tetragonal Mg₄CuSi (space group I422) | r2SCAN | ρph(300 K) in the ab plane: 13.68 μΩ-cm | ρc (phonon-limited, 300 K): 11.45 μΩ-cm | λe-ph: 0.361 | mean free path le of conduction electrons at 300 K: 11.87 nm